DFT results

Sr2PtZnN (P4/mmm) by r2SCAN meta-GGA -> phonon-limited basal-plane resistivity at 300 K 29.23 μΩ·cm, ρ_ph(300 K) along c 8.050 μΩ·cm, electron-phonon mass enhancement parameter λ 0.399, electron mean free path at 300 K 8.062 nm
PtCdAgZn (P4mm), at the lattice parameters of PtAuAgZn by GGA-PBEsol -> phonon-limited basal-plane resistivity at 300 K 5.910 μΩ·cm, ρ_ph(300 K) along c 5.764 μΩ·cm, electron-phonon mass enhancement parameter λ 0.240, electron mean free path at 300 K 19.50 nm